{"compound": "Ni6SnSb (nickel tin antimonide)", "space_group": "P-6m2, no. 187", "method": "LDA", "formation energy from the elements [eV per atom]": -0.1}
{"compound": "InVO4 (indium vanadium oxide)", "space_group": "Pnc2, no. 30", "method": "LDA", "remark": "doubtful: it includes the strain energy of another functional's geometry", "formation energy from the elements [eV per atom]": -2.3}
{"compound": "MgLa2GaN (magnesium lanthanum gallium nitride)", "space_group": "P4/mmm, no. 123", "method": "GGA-PBEsol", "formation energy from the elements [eV per atom]": -0.8}
{"compound": "Co-Au compound CoAu3", "space_group": "R-3m, no. 166", "method": "PET-OMat-S (machine-learned potential)", "formation energy from the elements [eV per atom]": 0.2}
{"compound": "Nb4C2SeSTe2", "space_group": "Cm", "method": "TPSS", "remark": "doubtful: it includes the strain energy of another functional's geometry", "formation energy from the elements [eV per atom]": -0.8}
{"compound": "AgCuAl2Te4 (silver copper aluminum telluride)", "space_group": "I-42m, no. 121", "method": "LDA", "formation energy from the elements [eV per atom]": -0.3}
{"compound": "Hf2PtS6", "space_group": "P-3m1", "method": "LDA", "remark": "doubtful: it includes the strain energy of another functional's geometry", "formation energy from the elements [eV per atom]": -1.3}
{"compound": "MgSn2S3 (magnesium tin sulfide)", "space_group": "P-3m1, no. 164", "method": "SCAN", "remark": "doubtful: it includes the strain energy of another functional's geometry", "formation energy from the elements [eV per atom]": -0.8}
{"compound": "Sr-Pd-Ag compound SrPdAg4", "space_group": "F-43m, no. 216", "method": "vdW-DF2", "formation energy from the elements [eV per atom]": -0.3}
{"compound": "Ga5N2P2As", "space_group": "R3m, no. 160", "method": "PET-OMat-S (machine-learned potential)", "formation energy from the elements [eV per atom]": -0.2}
{"compound": "Hf-Fe-Au compound HfFe4Au", "space_group": "F-43m, no. 216", "method": "LDA", "formation energy from the elements [eV per atom]": -0.3}
{"compound": "CdIn2SiAs4", "space_group": "I-42m, no. 121", "method": "optB88-vdW", "remark": "doubtful: it includes the strain energy of another functional's geometry", "formation energy from the elements [eV per atom]": -0.1}
{"compound": "Nb-Rh-Zn-Hg compound Nb2Rh4ZnHg", "space_group": "Cmmm, no. 65", "method": "GGA-PBEsol", "formation energy from the elements [eV per atom]": -0.4}
{"compound": "YCuSnS3", "space_group": "P21/m", "method": "PET-OMAD-S (machine-learned potential)", "formation energy from the elements [eV per atom]": -1.1}
{"compound": "Lu3FeSb (lutetium iron antimonide)", "space_group": "Pm-3m, no. 221", "method": "OFR2", "formation energy from the elements [eV per atom]": -0.2}
{"compound": "Ta3C2As", "space_group": "P63/mmc, no. 194", "method": "r²SCAN", "formation energy from the elements [eV per atom]": -0.6}
{"compound": "Ba-Mg-Au-In compound BaMgAu2In2", "space_group": "P-3m1, no. 164", "method": "GGA-PBEsol", "formation energy from the elements [eV per atom]": -0.5}
{"compound": "K2PdClBr3", "space_group": "Amm2", "method": "r²SCAN", "formation energy from the elements [eV per atom]": -1.5}
{"compound": "PbGaAlO4 (lead gallium aluminum oxide)", "space_group": "P4/nbm, no. 125", "method": "GGA-PBEsol", "formation energy from the elements [eV per atom]": -1.9}
{"compound": "CaMg2S3", "space_group": "P-3m1", "method": "PET-MAD-S 1.6 (machine-learned potential)", "formation energy from the elements [eV per atom]": -1.9}
{"compound": "Ba2IrBiO6 (barium iridium bismuth oxide)", "space_group": "P-1, no. 2", "method": "GGA-PBEsol", "formation energy from the elements [eV per atom]": -1.8}
{"compound": "HfTi5C6 (hafnium titanium carbide)", "space_group": "P-3m1, no. 164", "method": "SCAN", "remark": "doubtful: it includes the strain energy of another functional's geometry", "formation energy from the elements [eV per atom]": -1.0}
{"compound": "Mg7Se6Te", "space_group": "R3m, no. 160", "method": "HSE06", "formation energy from the elements [eV per atom]": -1.3}
{"compound": "MgCd3Zn2Se6 (magnesium cadmium zinc selenide)", "space_group": "P1, no. 1", "method": "r²SCAN+rVV10", "formation energy from the elements [eV per atom]": -0.9}
{"compound": "TlCl (thallium chloride)", "space_group": "Cmcm, no. 63", "measured": "TlCl (Pm-3m): formation enthalpy = -204.9 kJ/mol (298 K)", "method": "PET-OMat-S (machine-learned potential)", "remark": "doubtful: it includes the strain energy of another functional's geometry", "formation energy from the elements [eV per atom]": -1.1}
{"compound": "LiBaP (lithium barium phosphide)", "space_group": "P4/nmm, no. 129", "method": "r²SCAN", "formation energy from the elements [eV per atom]": -1.1}
{"compound": "Ca-Sr compound CaSr4", "space_group": "R-3m, no. 166", "method": "GGA-PBEsol", "formation energy from the elements [eV per atom]": 0.0}
{"compound": "CdIn4Sb4S", "space_group": "R3m, no. 160", "method": "PET-OMat-S (machine-learned potential)", "formation energy from the elements [eV per atom]": -0.2}
{"compound": "Y5InN6 (yttrium indium nitride)", "space_group": "P2/m, no. 10", "method": "vdW-DF2", "remark": "doubtful: it includes the strain energy of another functional's geometry", "formation energy from the elements [eV per atom]": -1.5}
{"compound": "Ca-Pt-Sn compound Ca2Pt3Sn", "space_group": "R-3m, no. 166", "method": "r²SCAN", "formation energy from the elements [eV per atom]": -1.0}
{"compound": "Ti2Mo2Cu", "space_group": "I4/mmm", "method": "vdW-DF2", "remark": "doubtful: it includes the strain energy of another functional's geometry", "formation energy from the elements [eV per atom]": -0.1}
{"compound": "Mg3CdS3Se", "space_group": "Cm, no. 8", "method": "vdW-DF3-opt1", "formation energy from the elements [eV per atom]": -1.3}